Calculations on tetragonal P42/nmc Hf₀.₅Zr₀.₅O₂ with Ca substituting 3.12% of the cation sites and charge-compensating vacancies on 1.56% of the O sites (on a (001) polar-phase template at -1% epitaxial strain, in its own energetically favored orientation, one Zr₁₆Hf₁₅CaO₆₃ quasirandom configuration) with r²SCAN (remark: the same calculation in r2SCAN+rVV10 missed its lab check) yield a relative energy with respect to the ferroelectric Pca2_1 film of 40.8 meV per formula unit.

With r²SCAN, we obtain for an O atom (bonded to 3 In; 2.77 Å from the defect) at an O vacancy holding two H (charge +2; as one H on metal and a hydroxyl; the missing O was bonded to 3 In; nearest metals In at 2.1 Å, In at 2.5 Å, Zn at 2.8 Å, In at 2.9 Å and Zn at 3.4 Å) in a-In–Ga–Zn–O with cation ratio In:Ga:Zn = 4:2:3 (remark: not checked against measurements; a learned potential made the glass; without the cell's charged background, about 0.2 eV higher per unit of positive charge; with the core hole its sign may differ) an O 1s binding energy shift without final-state effects, relative to the O average in the defect-free film of -0.03 eV and a ΔEB(O 1s, initial state) with respect to the same site in the defect-free cell of 0.15 eV.

Calculations on an S atom (in SH; bonded to H, and to 3 Mo of the surface) of reacted H2S (split into SH (on Mo) and H (on Mo)) on p(2×1)-O/Mo(110) (0.5 ML, threefold hollow) (coverage 0.89 × 10¹⁴ cm⁻²) with RPBE ΔSCF on r2SCAN+rVV10 geometries (remark: other products may be lower) yield a binding energy of the S 2p3/2 photoemission line (zero at the Fermi level, calibrated using one measured line) of 162.17 eV.

With HSE, we obtain for the silicon interstitial (Siᵢ) in cubic boron monoarsenide in F4̄3m (remark: a lower state may be missing; this method missed its lab check) a most positive stable charge of 2 e and a lowest stable charge state of -1 e.

Calculations on an O atom (bonded to 3 In and 1 Ga; 3.23 Å from the defect) at an O vacancy holding two H (charge +2; as one H on metal and a hydroxyl; the missing O was bonded to 2 In and 1 Ga; nearest metals Ga at 1.9 Å, In at 2.0 Å, In at 2.3 Å, Ga at 3.3 Å and Zn at 3.6 Å) in melt-quenched amorphous InGaZnO₄ (quench rate 3 K/ps) with HSE06 on r2SCAN geometries (remark: such values missed their lab check; a learned potential made the glass) yield a C_Q (e²qQ/h) of ¹⁷O of 4.93 MHz.

With ωB97M-V/SMD//B3LYP-D4 with 12 explicit outer waters, we obtain for [Cu(H₂O)₆]²⁺ + C₇H₅N₂⁻ = [Cu(C₇H₆N₂)(OH)(H₂O)₃]⁺ + 2 H₂O (aqueous) (ligand, in any protonation state: benzimidazole) (remark: this method missed its lab check; the method's mean absolute error on like measurements is 1.8 log units) a log stability constant (log₁₀ K) at 25 °C of 12.1 and a standard Gibbs free energy change for the reaction at 25 °C of -68.9 kJ/mol.

Calculations on the reaction OH(surface) + 1/2 F2(g) → F(surface) + 1/2 O2(g) + 1/2 H2(g) on Si(100)-(2×1) with mixed OH/H termination (one OH and one H on every dimer, all OH on a common side of the row) in which 2.5 OH/nm² have been swapped for F (1.18 nm^2 surface supercell) with HSE06//r2SCAN+rVV10 (remark: r2SCAN+rVV10 missed its lab check on metals) yield an average reaction energy from zero to this coverage of -0.65 eV.

With r²SCAN, we obtain for the silicon–oxygen complex (Si(Ge)–Oᵢ) in diamond-cubic germanium (at the experimental lattice parameters, charge state 0) a Ge QTAIM charge (single atom, 2.5 Å from the defect centre, lower-valued of 2 site types there) of -0.10 e, a net Bader charge of one germanium atom located 2.5 Å from the center of the defect, for the higher-valued of 2 kinds of site there of 0.55 e, a mean Bader charge on 2 Ge atoms at 2.8 Å from the defect centre of -0.14 e, a QTAIM charge of a single Ge atom 3.7 Å away from the defect centre of 0.01 e, a mean Bader charge on 3 Ge atoms at 3.8 Å from the defect centre of 0.00 e and a QTAIM charge of a single Ge atom 3.9 Å away from the defect centre of -0.03 e.

With rev-vdW-DF2, we obtain for NH₂ adsorbed on Ni/Si-terminated NiSi(111) (cell cross-section 1.16 nm^2) (remark: not checked against measurements; the surface itself rearranges; at best metastable in rev-vdW-DF2) a ΔEf per adsorbate at 13.8 nm^-2 vs. NH₃(g) and H₂(g), mean of -0.28 eV.

Calculations on the elementary step CH₃C(O)CHC(CH₂)O* → CH₃CCHC(CH₂)O* + O* on CoSi(100) (Co/Si termination, Si precoverage 15.4 nm⁻²) (cell cross-section 1.17 nm^2) with rev-vdW-DF2 (remark: not checked against measurements; the surface itself rearranges; an adsorbed state may be short-lived) yield a reaction energy E_rxn, non-interacting separate adsorbates of -1.17 eV.

With PBEsol + Boltzmann transport, we obtain for Si-terminated fluorite CoSi2(111) roughened by 0.75 monolayer of its own atoms on random lattice sites (2 samples averaged, outermost atomic plane 0.77 Å from the next (Co) plane at cleavage, simulation cell area 147 Å²) (remark: the same calculation in r2SCAN missed its lab check on pure metals) a 1 − p, with p the Fuchs specularity parameter (0 for specular reflection) of 0.791 and a thickness-normalized surface resistivity contribution, Δρ·t per surface, thick film of 14.69 μΩ cm nm.

With rev-vdW-DF2 with spin-orbit coupling, we obtain for a 3-layer stack of MoSi2N4 in AbBcBbA BaAcAaB AbBcBbA stacking (sites labeled bottom to top, uppercase for anions and lowercase for cations) (remark: not checked against measurements) a vacuum-aligned VBM at Γ (upper-side vacuum) of -5.502 eV, a layer 1 character of the valence-band maximum (bottom layer = 1) of 22 %, a layer 2 character of the valence-band maximum (bottom layer = 1) of 57 %, a layer 3 character of the valence-band maximum (bottom layer = 1) of 22 %, a conduction band edge at K with respect to the vacuum level above the slab of -3.836 eV and a layer 1 contribution to the CBM (layers counted from the bottom) of 33 %.

With PBEsol + Boltzmann transport with a constant mean free path, we obtain for Zr₅CSb₃ in P6₃/mcm (relaxed using the r2SCAN functional) (remark: the same calculation in r2SCAN missed its lab check) a Hall carrier concentration nH at 295 K (from the magnitude of the mean RH) of 1.18 ×10²² cm⁻³ and a μ_Hall/ℓ (T = 295 K, MFP ℓ in nm) of 2.21 cm2/V·s.

Calculations on an O atom (bonded to 1 In, 1 Ga and 1 Zn; 2.80 Å from the defect) at an O vacancy (charge 0; the missing O was bonded to 1 Ga and 3 Zn; nearest metals Ga at 1.4 Å, Zn at 1.7 Å, Zn at 2.0 Å, Zn at 2.2 Å and In at 2.9 Å) in a-In–Ga–Zn–O with cation ratio In:Ga:Zn = 1:1:2 with r²SCAN (remark: such values missed their lab check; a learned potential made the glass) yield a C_Q (e²qQ/h) of ¹⁷O of 4.76 MHz and a ηQ of 0.55.

With r2SCAN on HSE06 geometries, we obtain for the carbon–vacancy complex (CN–VN) in sinoite (disilicon dinitride oxide) (charge -1, spin 1/2, about C1 symmetry, nucleus: C with 3 Si at 1.76 Å, part of the defect, 3.06 Å from the atom with the most spin) (remark: in a test radical the isotropic part was over 25% off the all-electron value) an A_iso(¹³C) of -4.71 MHz and a b(¹³C) (where A∥ = a + 2b) of -0.63 MHz.

With HSE, we obtain for a Si vacancy with added 2 H near the interface of HfO2/SiO2 on Si0.75Ge0.25(001) strained to Si (3.1 Å into the Si0.75Ge0.25 from interface 1, the upper (001) face of Si0.75Ge0.25 against SiO2) (remark: one site in one model; one charge is only metastable; this method missed its lab check) an Et − Ev (-1/-2), Si₀.₇₅Ge₀.₂₅ of 1.17 eV.